When the (001) surface of ordered Ge0.5Si0.5O2 (space group P2_1) (thickness t = 21.1 Å) is calculated with r2SCAN, the surface formation energy is 1.74 J/m^2.
We ran PBEsol on the (001) surface of SrPtIn2 (space group Cmcm) (thickness t = 8.0 Å) (remark: doubtful: it includes the strain energy of another functional's geometry) and found that its surface formation energy is 1.10 J/m^2.
We ran PBE on the (11-20) surface of AuSbTe2 (space group R3m) (thickness t = 8.3 Å) and found that its surface formation energy is 0.27 J/m^2.
When the (11-20) surface of In2AlP2As (space group P3m1) (thickness t = 6.1 Å) is calculated with LDA (remark: doubtful: it includes the strain energy of another functional's geometry), the surface formation energy is 0.81 J/m^2.
When the (10-10) surface of In5GaN6 (space group P31m) (15.6 Å film) is calculated with PBEsol, the surface formation energy is 1.48 J/m^2.
When the (11-20) surface of TlAlPAs (space group P3m1) (thickness t = 8.2 Å) is calculated with WC (remark: doubtful: it includes the strain energy of another functional's geometry), the surface formation energy is 0.41 J/m^2.
We ran PBE on the (010) surface of TaNbAsP (space group Pc) (thickness t = 4.8 Å) and found that its surface formation energy is 1.64 J/m^2.
We ran PET-OMat-S (machine-learned potential) on the (11-20) surface of MoRh (space group P-6m2) (thickness t = 5.5 Å) and found that its surface formation energy is 2.50 J/m^2.